{"compound": "hexagonal MoSSe", "space_group": "P6̄m2", "system": "neutral S on the Mo site (next to 6 Se), 24-atom cell", "method": "r2SCAN meta-GGA", "remark": "doubtful: the moment doesn't fit the electron count, so bands are partly filled on this k-mesh", "net spin moment of the cell [μB]": 0.625, "largest spin moment on one atom [μB]": 0.321}
{"compound": "tetragonal Bi₂O₂Se", "space_group": "I4/mmm", "system": "Sb substitutional on Se, 1 in 5", "method": "mBJ", "remark": "doubtful", "net spin moment of the cell [μB]": 1, "largest spin moment on one atom [μB]": 0.241}
{"compound": "hexagonal ordered GaSe₀.₅S₀.₅", "space_group": "P6̄m2", "system": "As substitutional on Se, 1 in 8", "method": "DFT-LDA", "remark": "doubtful", "net spin moment of the cell [μB]": 0.001, "largest spin moment on one atom [μB]": 0.000}
{"compound": "triclinic SnSi₃CGe₃", "space_group": "P1", "system": "neutral Si-site vacancy (site 3 of 3), 32-atom cell", "method": "DFT (PBE)", "remark": "doubtful: the moment doesn't fit the electron count, so bands are partly filled on this k-mesh", "net spin moment of the cell [μB]": 0.716, "largest spin moment on one atom [μB]": 0.144}
{"compound": "rhombohedral ordered LiTa₀.₅Nb₀.₅O₃", "space_group": "R3", "system": "neutral Ta-site vacancy, 40-atom cell", "method": "DFT (PBE)", "net spin moment of the cell [μB]": 5, "largest spin moment on one atom [μB]": 0.849}
{"compound": "trigonal HfSnSSe₃", "space_group": "P3m1", "system": "As substitutional on Se (site 1 of 3), 1 in 12", "method": "LAK", "remark": "doubtful", "net spin moment of the cell [μB]": 0.437, "largest spin moment on one atom [μB]": 0.097}
{"compound": "monoclinic ordered CuGaS₁.₅Se₀.₅", "space_group": "C2", "system": "Pd substitutional on Cu, 12.5% Pd", "method": "DFT (PBE)", "remark": "doubtful", "net spin moment of the cell [μB]": 0.229, "largest spin moment on one atom [μB]": 0.097}
{"compound": "rhombohedral InF₃", "space_group": "R3̄c", "system": "Sn substitutional on In, 12.5% Sn", "method": "DFT-LDA", "remark": "doubtful: it relaxed to a cell whose proportions differ from the given one's by over 8%", "net spin moment of the cell [μB]": 0.000, "largest spin moment on one atom [μB]": 0.000}
{"compound": "TlPbI3", "space_group": "Cmcm", "system": "neutral I vacancy (site 2 of 2), 30-atom cell", "method": "DFT (PBEsol)", "remark": "doubtful", "net spin moment of the cell [μB]": 0.500, "largest spin moment on one atom [μB]": 0.068}
{"compound": "cubic perovskite CsCdF₃", "space_group": "Pm3̄m", "system": "neutral Cd-site vacancy, 40-atom cell", "method": "DFT (PBE)", "net spin moment of the cell [μB]": 1.989, "largest spin moment on one atom [μB]": 0.124}
{"compound": "Hf3ZrSe8", "space_group": "P2/m", "system": "V substituting for Hf (site 2 of 2), 1 in 6", "method": "DFT-LDA", "remark": "doubtful: the moment doesn't fit the electron count, so bands are partly filled on this k-mesh", "net spin moment of the cell [μB]": 1.251, "largest spin moment on one atom [μB]": 1.355}
{"compound": "cubic InAs", "space_group": "F4̄3m", "system": "neutral As-site vacancy, 32-atom cell", "method": "r2SCAN meta-GGA", "remark": "doubtful", "net spin moment of the cell [μB]": 0.334, "largest spin moment on one atom [μB]": 0.021}